compound; method; remark; valence offset (film less substrate) [eV]; conduction offset (film less substrate) [eV]
SrBi₂O₄ (100) (C2/m) deposited on neodymium aluminate (112̄0) (R3̄c); r²SCAN+rVV10 with HSE06 band edges; 4f levels left out; 1.53; -0.615